DFT results

K3RbLi4Te4 (space group #107) / DFT-PBEsol / E_form: -1.07 eV atom⁻¹